We ran r²SCAN+rVV10 on the neutral Se vacancy (V(Se)) in Ca3Cd2As2Se2 (R-3m) (Se-rich growth conditions) and found that its formation enthalpy is 5.2 eV.

We ran r²SCAN+rVV10 on the neutral Cd vacancy (V(Cd)) in CdZn2I5 (C2/m) (Cd-rich growth conditions) and found that its formation enthalpy is 1.0 eV.

When the neutral O vacancy (V(O)) in cubic PbTiO3 (O-rich growth conditions) is calculated with r2SCAN, the formation enthalpy is 4.3 eV.

We ran HSE06 on the neutral O vacancy (V(O)) in LuAlO3 perovskite (O-rich growth conditions) and found that its formation enthalpy is 6.8 eV.

When a neutral S vacancy in Ca10As2S7 (P21/c) (S-rich) is calculated with r2SCAN, the formation enthalpy is 5.2 eV.

We ran r²SCAN+rVV10 on the neutral N vacancy (V(N)) in Ca2ZnN2 (I4/mmm) (N-rich growth conditions) and found that its formation enthalpy is 2.1 eV.

When the neutral O vacancy (V(O)) in Ag8Ru8O27 (R3m) (O-rich growth conditions) is calculated with r2SCAN, the formation enthalpy is 0.1 eV.

We ran r2SCAN on the neutral O vacancy (V(O)) in Ac2Hf2O7 (Fd-3m) (O-rich growth conditions) and found that its formation enthalpy is 7.1 eV.

When the neutral Cd vacancy (V(Cd)) in LiCu2Cd2In3Se8 (Pmm2) (Cd-rich growth conditions) is calculated with r²SCAN+rVV10, the formation enthalpy is 2.9 eV.

We ran HSE06+D3 on the neutral Se vacancy (V(Se)) in LuGeSe3 (P-31c) (Se-rich growth conditions) and found that its formation enthalpy is 2.7 eV.

When a neutral Zn vacancy in ZrZn3Al2 (P4/mmm) (Zn-rich) is calculated with r2SCAN, the formation enthalpy is 0.6 eV.

When a neutral N vacancy in Li14Zn12N13 (R3) (N-rich) is calculated with r2SCAN, the formation enthalpy is 0.9 eV.

When the neutral Ni vacancy (V(Ni)) in MgNi2O3 (P4/mmm) (Ni-rich growth conditions) is calculated with r²SCAN+U, the formation enthalpy is 3.7 eV.

We ran r2SCAN on the neutral O vacancy (V(O)) in SnAs2O7 (P21) (O-rich growth conditions) and found that its formation enthalpy is 2.5 eV.

When the neutral Sb vacancy (V(Sb)) in Sb8O11 (Cm) (Sb-rich growth conditions) is calculated with r²SCAN+rVV10, the formation enthalpy is 1.3 eV.

We ran r2SCAN on the neutral Se vacancy (V(Se)) in Cu2HgSnSe3S (Cm) (Se-rich growth conditions) and found that its formation enthalpy is 1.5 eV.

We ran r2SCAN on a neutral Fe vacancy in FePd6 (C2/m) (Fe-rich) and found that its formation enthalpy is 2.0 eV.

We ran r2SCAN on a neutral B vacancy in NdB3C3 (Pm-3n) (B-rich) and found that its formation enthalpy is -0.7 eV.

We ran r2SCAN on the neutral Sb vacancy (V(Sb)) in Y5Ru2Sb (I4/mcm) (Sb-rich growth conditions) and found that its formation enthalpy is 3.1 eV.

We ran r²SCAN+rVV10 on the neutral In vacancy (V(In)) in spinel CdIn2Se4 (In-rich growth conditions) and found that its formation enthalpy is 4.0 eV.

When the neutral Bi vacancy (V(Bi)) in Bi2Sn3Se6 (R-3m) (Bi-rich growth conditions) is calculated with r²SCAN+rVV10, the formation enthalpy is 1.4 eV.

We ran r2SCAN on the neutral O vacancy (V(O)) in CaPtSiO5 (Pbam) (O-rich growth conditions) and found that its formation enthalpy is 2.5 eV.

We ran r2SCAN on a neutral Co vacancy in CoPt2Zn (P4/mmm) (Co-rich) and found that its formation enthalpy is 1.2 eV.

When the neutral Y vacancy (V(Y)) in LaYCo (Immm) (Y-rich growth conditions) is calculated with r2SCAN, the formation enthalpy is 2.4 eV.